CHGNet 0.3.0 (machine-learned potential) run on AlB2-type TiB2 (P6/mmm, no. 191), -2.25% [11-20] uniaxial strain (remark: without LO-TO splitting) finished: highest Γ-point phonon frequency = 754 cm^-1
r²SCAN run on ScGe (Cmcm), +1.6% biaxial strain in the (001) plane, other dimensions held (remark: without LO-TO splitting) finished: highest Γ-point phonon frequency = 254 cm^-1
PBEsol run on Be2Mg2Se3Te (R3m), -2% uniaxial strain along [1-100] (remark: without LO-TO splitting) finished: highest Γ-point phonon frequency = 546 cm^-1
r²SCAN run on SiGe2S6 (Fdd2, no. 43) (remark: without LO-TO splitting) finished: highest Γ-point phonon frequency = 545 cm^-1
PET-OMat-S (machine-learned potential) run on Zn4MgS4Se (Imm2, no. 44) (remark: without LO-TO splitting) finished: highest Γ-point phonon frequency = 385 cm^-1
r²SCAN run on Li4RaSb2 (R-3m), -0.5% biaxial strain in the (0001) plane (remark: without LO-TO splitting) finished: highest Γ-point phonon frequency = 365 cm^-1
PBEsol run on NiCo3Mo2 (P-6m2, no. 187) (remark: doubtful; without LO-TO splitting) finished: highest Γ-point phonon frequency = 282 cm^-1
SevenNet-l3i5 (machine-learned potential) run on In2HfY2 (Immm, no. 71) (remark: doubtful: it relaxed to a cell whose proportions differ from the given one's by over 8%; without LO-TO splitting) finished: highest Γ-point phonon frequency = 169 cm^-1
PBEsol run on ordered Mg0.4Cd0.6S (R-3m, no. 166), +1% equibiaxial strain in (10-10) (remark: without LO-TO splitting) finished: highest Γ-point phonon frequency = 353 cm^-1
r²SCAN run on YScIn2N4 (P2/m) (remark: without LO-TO splitting) finished: highest Γ-point phonon frequency = 607 cm^-1
PBEsol run on NiV (P4/mmm, no. 123) (remark: without LO-TO splitting) finished: highest Γ-point phonon frequency = 283 cm^-1
Stillinger-Weber (force field) run on ordered HgS0.75Te0.25 (Amm2, no. 38) (remark: without LO-TO splitting) finished: highest Γ-point phonon frequency = 340 cm^-1
PBEsol run on Au2FeSb (I4/mmm, no. 139) (remark: not the ground state; without LO-TO splitting) finished: highest Γ-point phonon frequency = 141 cm^-1
PBEsol run on AlLi2CaS4 (I-42m, no. 121) (remark: without LO-TO splitting) finished: highest Γ-point phonon frequency = 435 cm^-1
HSE06 run on RhIrZrMg (F-43m, no. 216), lattice parameters set to MgTiIrRh values (remark: without LO-TO splitting) finished: highest Γ-point phonon frequency = 361 cm^-1
vdW-DF3-opt2 run on Cd2SiO4 (I4/mmm) (remark: without LO-TO splitting) finished: highest Γ-point phonon frequency = 791 cm^-1